DFT results

[ωB97M-V//PBE0-D3(BJ)] the gas-phase reaction AsH2(tBu) + NH3 → AsH(tBu)(NH2) + H2 (remark: not checked against measurements): reaction enthalpy at 298 K = 37.5 kJ/mol, Gibbs energy of reaction at 298 K and 1 bar = 46 kJ/mol, Gibbs energy of reaction at 500 K and 1 bar = 52 kJ/mol, Gibbs energy of reaction at 700 K and 1 bar = 56 kJ/mol
[r2SCAN-D4//PBE0-D3(BJ)] gas-phase reaction SiH3Me + H2O → SiH3(OH) + CH4: reaction enthalpy at 298 K = -87.0 kJ/mol
[ωB97M-V//PBE0-D3(BJ)] gas-phase reaction SiH3(NSi2H6) → SiH(NSi2H6) + H2, NSi2H6: disilylamido: reaction enthalpy at 298 K = 171.1 kJ/mol, Gibbs energy of reaction at 298 K and 1 bar = 136 kJ/mol, Gibbs energy of reaction at 500 K and 1 bar = 109 kJ/mol, Gibbs energy of reaction at 700 K and 1 bar = 82 kJ/mol
[r2SCAN+rVV10//PBE0-D3(BJ)] gas-phase reaction SiI3N(C(CH3)(NCH3))(CH3) → SiIN(C(CH3)(NCH3))(CH3) + I2 (remark: not checked against measurements): reaction enthalpy at 298 K = 254.0 kJ/mol
[ωB97M(2)//PBE0-D3(BJ)] gas-phase reaction SiMe3(OEt) + H2O → SiMe2(OH)(OEt) + CH4: reaction enthalpy at 298 K = -114.0 kJ/mol
[CCSD(T)//ωB97X-D3(BJ)] gas-phase formation of MoCl3I and HCl from MoCl4 and HI by protonolysis (remark: the same calculation in ωB97M-V missed its lab check on transition metals' reaction enthalpies): reaction enthalpy at 298 K = -15.3 kJ/mol
[ωB97M(2)//PBE0-D3(BJ)] the gas-phase reaction W(OtBu)6 + NH3 → W(NH2)(OtBu)5 + tBuOH (remark: not checked against measurements): reaction enthalpy at 298 K = 46.2 kJ/mol
[PW6B95-D3(BJ)//ωB97X-D3(BJ)] gas-phase oxidative addition of N2H4 to Co(CO)3 to form Co(NH2)2(CO)3 (remark: the same calculation in ωB97M-V missed its lab check on transition metals' reaction enthalpies): reaction enthalpy at 298 K = -57.2 kJ/mol